| compound | method | remark | diffusion barrier of interstitial O [eV] |
|---|---|---|---|
| diffusive transport of O in a bulk bcc Nb matrix | r²SCAN | this method missed its lab check | 1.10 |